| crystal | case | method | remark | formation energy (charge +1) [eV] | formation energy (charge 0) [eV] |
|---|---|---|---|---|---|
| a-InGaZnO (In:Ga:Zn = 2:1:2) with one O atom replaced by N | fourfold-coordinated O site, originally 1.94 Å from Ga, 1.98 and 1.99 Å from two Zn, 2.22 Å from In, Fermi level at the bottom of the conduction band, ½N2 and ½O2 as references | HSE06 (relaxed in HSE06) | a learned potential made the glass; not checked against measurements, and a related check on crystals missed; one site in one model; includes a lasting rearrangement of the glass | 5.44 | 4.92 |